Computed values

[r2SCAN+U] PuH2S3O12 (space group P-1, #2): absolute local spin moment on Pu including SOC = 3.47 μB, spin contribution to the total magnetic moment with SOC = 3.85 μB per formula unit
[r2SCAN+rVV10] Np2RbCs3Se6 (space group C2/m, #12): absolute local spin moment on Np including SOC = 2.83 μB
[r2SCAN+rVV10] CuTlKBr6 (space group P1, #1): absolute local spin moment on Cu including SOC = 0.50 μB
[r²SCAN] Yb5Pb3 (space group P63/mcm): absolute local spin moment on Yb including SOC = 0.15 μB, spin contribution to the total magnetic moment with SOC = 0.83 μB per formula unit
[r2SCAN+U+rVV10] MnSr2TlCl8 (space group P2/m, #10): absolute local spin moment on Mn including SOC = 3.77 μB
[r2SCAN+rVV10] NbFr2Br4Cl2 (space group I4/mmm, #139): absolute local spin moment on Nb including SOC = 0.62 μB
[r2SCAN+U+rVV10] VRb2I5Br (space group Fmm2, #42): absolute local spin moment on V including SOC = 1.73 μB
[r²SCAN] Au2PdFe (space group P4/mmm, #123): absolute local spin moment on Fe including SOC = 3.29 μB, spin contribution to the total magnetic moment with SOC = 3.37 μB per formula unit
[r²SCAN] HfEuGe2O7 (space group C2, #5): absolute local spin moment on Eu including SOC = 6.63 μB, spin contribution to the total magnetic moment with SOC = 6.96 μB per formula unit
[r²SCAN] WMnPt6 (space group P4/mmm): absolute local spin moment on Mn including SOC = 4.23 μB
[r2SCAN+rVV10] NpTlNaCl5 (space group C2/c, #15): absolute local spin moment on Np including SOC = 3.55 μB, spin contribution to the total magnetic moment with SOC = 3.88 μB per formula unit
[r²SCAN] RuAc2LiO6 (space group P21/c, #14): absolute local spin moment on Ru including SOC = 1.54 μB
[r²SCAN] W3U2Si4 (space group P21/c, #14): absolute local spin moment on U including SOC = 1.70 μB, spin contribution to the total magnetic moment with SOC = 4.00 μB per formula unit
[r2SCAN+rVV10] PuHg2TlBr8 (space group P-1, #2): absolute local spin moment on Pu including SOC = 4.61 μB, spin contribution to the total magnetic moment with SOC = 4.86 μB per formula unit
[r2SCAN+U] PtFe3Li2O8 (space group R-3m, #166): absolute local spin moment on Fe including SOC = 3.90 μB, absolute local spin moment on O including SOC = 0.17 μB, spin contribution to the total magnetic moment with SOC = 14.04 μB per formula unit
[r²SCAN] PtCoFe (space group Imm2, #44): absolute local spin moment on Fe including SOC = 3.17 μB, absolute local spin moment on Co including SOC = 2.03 μB, absolute local spin moment on Pt including SOC = 0.39 μB, spin contribution to the total magnetic moment with SOC = 5.40 μB per formula unit
[r²SCAN] CuCo2Hf3 (space group P4/mmm, #123): absolute local spin moment on Hf including SOC = 0.21 μB, absolute local spin moment on Co including SOC = 1.47 μB, spin contribution to the total magnetic moment with SOC = 1.42 μB per formula unit
[r2SCAN+U+rVV10] CrTlRb2Br6 (space group P21/c, #14): absolute local spin moment on Cr including SOC = 2.95 μB
[r2SCAN+rVV10] spinel MnYb2Se4: absolute local spin moment on Yb including SOC = 0.55 μB, absolute local spin moment on Mn including SOC = 4.22 μB, spin contribution to the total magnetic moment with SOC = 3.93 μB per formula unit
[r²SCAN] In2HfSc (space group Cmmm, #65): absolute local spin moment on Sc including SOC = 0.47 μB, absolute local spin moment on Hf including SOC = 0.16 μB
[r2SCAN+U] HfCoSr2O6 (space group Fm-3m, #225): absolute local spin moment on Co including SOC = 0.97 μB
[r²SCAN] PtCo2 (space group I41/amd, #141): absolute local spin moment on Co including SOC = 2.09 μB, absolute local spin moment on Pt including SOC = 0.33 μB, spin contribution to the total magnetic moment with SOC = 4.25 μB per formula unit
[r2SCAN+rVV10] Na4Sc3CrTe8 (space group R-3m): absolute local spin moment on Cr including SOC = 3.24 μB
[r²SCAN] Au2PtNi (space group P4mm, #99): absolute local spin moment on Ni including SOC = 0.92 μB, absolute local spin moment on Pt including SOC = 0.29 μB